DFT results

At the DFT-HSE06 level, ZrTi3S8 (R-3m, #166) shows a calculated bandgap of 0.42 eV.
According to B3LYP, Na2HgO2 (I4/mmm, #139) (-1% uniaxial strain along [100]) has a calculated bandgap of 3.32 eV.
At the DFT-HSE06 level, TaNbC (P-1, #2) shows a calculated bandgap of 0.00 eV.
According to DFT-HSE06, In2Al3PAs4 (I-4m2, #119) (at 4 GPa) has a calculated bandgap of 1.93 eV.